First-principles data

r2SCAN predicts that Ba2Pd3O5 in Cmmm (at 10 GPa) has a mean atomic volume of 15 A^3/atom.